Simulation summary

compound, symmetry, theory, mean distance between the germanium site and the 3 closest atoms [Å]
CdGe2O2Cl2, C2/m, r²SCAN+rVV10, 2.043
Ge2H6Zn, "P2_1/c, monoclinic", r²SCAN+rVV10, 1.542